DFT results

lithium scandate(10-14) slab in R-3m / r2SCAN / surface energy 0.96 J/m2
GaNbTi3Ge7(112) slab in Imm2 / r2SCAN / surface energy 1.27 J/m2
alpha-molybdenum ditelluride / the single-layer tool (HSE06, on r2SCAN+rVV10's structure) / isolated monolayer bandgap (HSE06) 1.50 eV
ZnGaSbTe in Pmn21 / HSE06 / computed band gap Eg 1.49 eV
Li4Sr4Ga3AlN8 in Pm / DD-RSH-CAM with spin-orbit coupling / computed band gap Eg 3.86 eV
GaCo16Nb16Ge15 in I-43m / r2SCAN / D_calc 8.17 g/cc / energy relative to competing phases 15 meV per atom / cohesive energy Ec 5.46 eV atom⁻¹ / density of states at the Fermi level 0.30 per eV per atom
PmCdF5 in P-1 / r2SCAN+rVV10 / E_f -3.66 eV atom⁻¹
La7In3O2 in I4/mmm / r2SCAN / K0 60 GPa